Computed values

rhombohedral FrIBrCl (R3m), neutral F interstitial (Fᵢ), 32 atoms per supercell / PBEsol / calculated E_LUMO − E_HOMO: 0.529 eV
rhombohedral Ge₉C (R3m), (112̄0) slab, 7.8 Å thick / HSE06 (remark: doubtful: it includes the strain energy of another functional's geometry) / surface energy: 0.9 J/m²
orthorhombic MgScZr₂ (Pmm2) / r2SCAN / DOS near EF (about ±0.4 eV): 1.040 states/eV per atom
tetragonal Sc₃Pt₂Au (P4/mmm), neutral vacancy on the Sc sublattice (VSc) (8-fold site), 24 atoms per supercell / r2SCAN+SOC / DOS near EF (about ±0.4 eV): 0.523 states/eV per atom
Ru3CoAl4, (100) film, about 8 Å thick ({110} on the underlying cubic axes), with Cu for the outermost Al / r2SCAN (remark: doubtful) / WF: 4.8 eV
monoclinic Mn₂Ag₂AsS₆ (C2/m), (110) slab, 10.1 Å thick / LDA (remark: not the ground state) / DOS near EF (about ±0.2 eV): 0.326 states/eV per atom / spin polarization P close to the Fermi level: 6.84 % / largest atomic spin magnetic moment: 3.574 μB
Ca₅PdAu₄, (110)-oriented film, ca. 8 Å thick, outermost gold exchanged for silver / r2SCAN / WF: 3.0 eV
orthorhombic BaIrP (Cmce) / r2SCAN+SOC / DOS near EF (about ±0.4 eV): 0.412 states/eV per atom
cubic Ta₄NiPt₃Si₄ (P4̄3m) / mBEEF / ΔHf: -0.4 eV/atom
tetragonal KNbO₃, Eu replacing K (EuK), 25% Eu-doped / DD-RSH-CAM (remark: doubtful) / calculated largest eigenvalue gap in the neighborhood of the Fermi level: 2.042 eV / calculated E_LUMO − E_HOMO: 0.000 eV / net spin magnetization integrated over the cell: 6.75 μB / largest atomic spin magnetic moment: 6.795 μB
tetragonal KAgSe (P4/nmm) / r2SCAN / modulus of rigidity (Hill average): 14.00 GPa / VRH Young's modulus: 36.61 GPa / c11: 57.93 GPa / c12: 13.02 GPa / c13: 23.63 GPa / c33: 49.44 GPa
rhombohedral Sb / PBEsol (remark: doubtful) / DOS near EF (about ±0.4 eV): 0.211 states/eV per atom
cubic RuIr₃ (Pm3̄m) / PBEsol+DMFT / long-time d-shell moment in the paramagnet (maximum over sites): 0.126 μB / maximum equal-time d-shell moment: 1.564 μB
rhombohedral In₃Ga₂PSb₄ (R3m), Te replacing Sb (TeSb) (site 2 of 4), site fraction 1/16 / r2SCAN / cell parameter a: 4.458 angstrom / unit cell dimension c: 54.39 angstrom / avg. dopant–NN distance (4 neighbors): 2.854 angstrom / ΔV/V (per-atom volumes): 0.930 %
tetragonal CaAg₂Ge₂ (I4/mmm), (100) slab, 8.6 Å thick / HSE06 (remark: doubtful: it includes the strain energy of another functional's geometry) / surface energy: 0.9 J/m²
tetragonal Bi₂O₂Te (I4/mmm), Rh replacing Bi (RhBi), site fraction 1/10 / r2SCAN / substitutional energy: 1.7 eV
tetragonal V₂MoFe (P4/mmm), neutral Mo antisite on the vanadium site (Mo_V), 32-atom simulation cell, with respect to the elemental phases / PET-MAD-S 1.6 (machine-learned potential) / E_form: 0.7 eV
MgSc2Hf (P4/mmm), neutral Mg-on-Sc antisite, 48-atom cell / AM05 / DOS near EF (about ±0.4 eV): 1.073 states/eV per atom
monoclinic MgCd₂Hg₂Te₅ (Cm), Ga replacing Hg (GaHg) (site 1 of 2), site fraction 1/6 / r2SCAN / cell parameter a: 15.23 angstrom / b: 4.687 angstrom / unit cell dimension c: 11.26 angstrom / avg. dopant–NN distance (4 neighbors): 2.720 angstrom / ΔV/V (per-atom volumes): -0.169 %
tetragonal Sr₂Zn₃Al₅ (P4̄m2), neutral vacancy on the Al sublattice (VAl) (site 3 of 4), 30-atom simulation cell, with respect to the elemental phases / PBEsol / E_form: 1.4 eV
monoclinic CsBiN (C2/m) / HSE06 (remark: doubtful: it includes the strain energy of another functional's geometry) / ΔHf: -0.2 eV/atom
tetragonal ThFe₂Ge₂ (I4/mmm), (101) slab, 3.8 Å thick / MACE-MPA-0 (machine-learned potential) / surface energy: 1.4 J/m²
Ba7Sb4O (C2/m) / HSE06 / calculated largest eigenvalue gap in the neighborhood of the Fermi level: 1.611 eV / calculated E_LUMO − E_HOMO: 1.611 eV
NaMgCuF6 (P312) / PBEsol / volume: 13 Å³/atom
monoclinic Ag₂CdGeSe₃Te (Cm), (010) slab, 4.2 Å thick / PBEsol / ionisation energy: 5.7 eV
Ba4SbTe2Cl (I4/mmm), (100) surface, 13.7 Å film / r2SCAN+D3(BJ)-ATM / electron affinity (EA): 2.4 eV
monoclinic NaOH (P2₁/m), Mg replacing Na (MgNa), site fraction 1/8 / HSE06 / calculated largest eigenvalue gap in the neighborhood of the Fermi level: 3.172 eV / calculated E_LUMO − E_HOMO: 0.000 eV
MgZn₃O₄, (100)-oriented film, ca. 11 Å thick, outermost zinc exchanged for copper / HSE12 / largest atomic spin magnetic moment: 0.817 μB
cubic Pd₂CuAs (Fm3̄m), Au replacing Cu (AuCu), site fraction 1/8 / r2SCAN / cell parameter a: 6.159 angstrom / avg. dopant–NN distance (8 neighbors): 2.787 angstrom / ΔV/V (per-atom volumes): 1.652 %
orthorhombic Cr₅Mn (Cmmm) / r2SCAN / cell parameter a: 3.970 angstrom / b: 11.93 angstrom / unit cell dimension c: 2.810 angstrom / D_calc: 7.860 g cm⁻³ / mean NN distance: 2.428 angstrom / mean interatomic distance between chromium and its 8 nearest neighbouring atoms: 2.433 angstrom
monoclinic MnSbTe (P2₁/c), (001) slab, 5.9 Å thick / PBEsol / net spin moment: 0.8 μB per atom
tetragonal La₅AgIn₄ (P4/mmm), (110) slab, 7.8 Å thick / HSE06 / DOS near EF (about ±0.2 eV): 0.911 states/eV per atom